Simulation summary

α-quartz SiO2 [P3221], Ge on Si's site next to interstitial O, charge -2, C1 symmetry; PBEsol at r2SCAN's lattice; bond length O-Si (at the defect) 1.672 Å